Computed values

We ran r²SCAN+rVV10 on the ligand transfer F* + SiCl4 → Cl* + SiFCl3, which hands Cl to a top Al atom (originally bonded to 3 O and 3 F; already with 2 Cl in place of as many F) on surface-fluorinated α-Al₂O₃(0001), 15.3 F nm⁻² (A = 1.37 nm² per surface cell) (remark: a surface atom is also pulled from its site; the product has a lower form) and found that its d(Cl–Al) of the new bond in the product is 2.08 Å.